r2SCAN run on underdense amorphous InGaZnO4 of density 5.24 g/cm³, H atom (neighbours Zn at 1.68 Å (which has 3 O), Zn at 1.74 Å (4 O); nearest O at 2.38 and 2.44 Å) with the most spin in its sphere at an O vacancy holding two H (charge +1; as two H on metals; the missing O was bonded to 2 In and 2 Zn; nearest metals In at 2.0 Å, In at 2.2 Å, Zn at 2.2 Å, Zn at 2.3 Å and Ga at 3.4 Å) (remark: a learned potential made the glass; this form is never the stable one in HSE06) finished: s-like net spin within the atom's PAW radius = 0.161 electrons